Simulation summary

## TiN (100), bare, reaction [CH3O]* + Mo(PhEt)2 → [CH3O]Mo(PhEt)* + PhEt (Mo(PhEt)2 = bis(ethylbenzene)molybdenum) at a full inhibitor layer of trimethoxy(propyl)silane (bound by Si(nPr)(OMe)3 → SiC5H13O2* + CH3O*; 1.7 per nm²), 1.78 nm² surface unit cell, gas-phase pressure of 10 Pa
transition-state theory on rev-vdW-DF2//r2SCAN+rVV10 results
remark: not checked against measurements; no saddle was found; the products lie above the transition state; with estimated vibrations
lg of the reactive collision probability at the surface at 250 °C: -19.4

## pristine Mo(110), reaction [C4H10O3P]* + Mo(CO)6 → [C4H10O3P]Mo(CO)5* + CO at a full inhibitor layer of butylphosphonic acid (bound by BuPO3H2 → PC4H10O3* + ½ H2; 5.9 per nm²), 1.54 nm² surface unit cell, gas-phase pressure of 10 Pa
transition-state theory on rev-vdW-DF2//r2SCAN+rVV10 results
remark: not checked against measurements; from a constrained structure, not a true saddle; with estimated vibrations
lg of the reactive collision probability at the surface at 250 °C: -65.1

## pristine W(110), reaction Mo(C6H6)2 → C12H11Mo* + H* (by C-H scission) at a full inhibitor layer of butanethiol (bound by BuSH → C4H9* + S* + ½ H2; 2.7 per nm²), less one molecule per cell,, 1.48 nm² surface unit cell, gas-phase pressure of 10 Pa
transition-state theory on r2SCAN+rVV10 results
remark: not checked against measurements; a higher saddle may lie on the way; a spectator ligand has slipped on or left its metal; a structure isn't fully relaxed; an unconfirmed saddle; the inhibitors move aside, over an unknown barrier; with estimated vibrations
lg of the reactive collision probability at the surface at 250 °C: 0.0